Compound	Space group	System	Functional	Remark	E_surf [J/m²]
PdCu3Be4	I4/mmm	(101) surface	r2SCAN	-	2.06
tetragonal cobalt boride Co2B (101) surface	I4/mcm	-	r2SCAN	-	2.79
orthorhombic thulium sulfide Tm3S4 (100) surface	Cmmm	-	r2SCAN+rVV10	-	0.84
cubic calcium nickel boride CaNi3B (100) surface	Pm-3m	-	r2SCAN	-	1.54
MnFeNi2B3	Pnma	(102) surface	r2SCAN	-	2.64
CaZrO2	P63/mmc	(20-21) surface	r2SCAN	may be polar	1.39
orthorhombic lithium copper zinc germanide Li6Cu2ZnGe3 (010) surface	Imm2	-	r2SCAN+rVV10	-	1.09
orthorhombic Ag2Ti2O2(AsO4)(PO4)	Pna2_1	(101) surface plane	r2SCAN+rVV10	may be polar	1.05